Calculated properties

Q: What does r2SCAN+rVV10 give for HfO<sub>2</sub> in the orthorhombic Pbcn structure with 9.38% Pb on the cation sublattice and 4.69% charge-compensating vacancies on the O sublattice (fully relaxed Hf<sub>29</sub>Pb<sub>3</sub>O<sub>61</sub> supercell, one special quasi-random structure)?
A: The effective coordination number (ECN) of Pb is 5.0, the average bond length l<sub>av</sub> of Pb is 2.394 Å, the effective coordination number (ECN) of Hf is 5.6, the average bond length l<sub>av</sub> of Hf is 2.073 Å, the effective coordination number (ECN) of O is 2.8 and the average bond length l<sub>av</sub> of O is 2.081 Å.

Q: What does r2SCAN+rVV10 give for lead-doped TiO<sub>2</sub> anatase (1 Pb in place of titanium and 1 vacant oxygen site in 12 formula units) (stress-free P1 structure, lowest-energy arrangement identified) (remark: not checked against measurements; the anatase cell is partly reconstructed)?
A: The ECN of Pb is 3.8, the max. Pb displacement from ideal site is 0.43 Å and the max. O displacement from ideal site is 1.05 Å.

Task: estimate the r2SCAN+rVV10 result for HfO<sub>2</sub>:Pb (Pca2₁, 6.25% cation-site substitution, 3.12% of O sites vacant for charge balance) (fully relaxed Hf<sub>30</sub>Pb<sub>2</sub>O<sub>62</sub> supercell, one special quasi-random structure).
Answer: effective coordination number (ECN) of Pb 5.5, average bond length l<sub>av</sub> of Pb 2.416 Å, effective coordination number (ECN) of Hf 6.6, average bond length l<sub>av</sub> of Hf 2.125 Å, effective coordination number (ECN) of O 3.3 and average bond length l<sub>av</sub> of O 2.128 Å